First-principles data

[LAK on r2SCAN geometries] In-Ga-Zn oxide (amorphous, 10:1:1 metal atomic ratio), O atom (bonded to 4 In; 3.82 Å from the defect) at an O vacancy holding one H (charge +1; as H on metal; the missing O was bonded to 2 In and 1 Ga; nearest metals Ga at 2.0 Å, In at 2.3 Å, In at 2.7 Å, Zn at 3.7 Å and Ga at 3.8 Å) (remark: such values missed their lab check; a learned potential made the glass): ¹⁷O quadrupole coupling constant (C_Q) = -2.45 MHz